{"compound": "non-crystalline HfO2 carrying 6.7 OH per nm² of surface", "system": "surface Hf atom (bonded to 6 O, and to F of the adsorbate; 3.3 Å below the adsorbate-free surface's top heavy atom) beside intact adsorbed SiMe3F, adsorbed at an areal density of 0.84/nm²", "method": "r2SCAN on r2SCAN+rVV10 geometries", "remark": "one small patch, and a learned potential made the glass", "ground-state Bader charge of Hf [e]": 2.64, "net Bader charge of the core-ionized hafnium atom, core-hole charge included [e]": 2.79}